Computed values

Task: estimate the HSE06 result for Sn3NO4F3 (R3) (at 10 GPa).
Answer: volume 13.5 Å³ per atom